First-principles data

## monoclinic ThCe<sub>2</sub>Sr<sub>3</sub>N<sub>6</sub> [C2/m]
DFT-r2SCAN results
electrons per atom (filled shells, Th 5f): 0.7
band centre from the valence band top (filled shells, Th 5f): -0.99 eV
electrons per atom (filled shells, N 2p): 4.2
band centre from the valence band top (filled shells, N 2p): -1.21 eV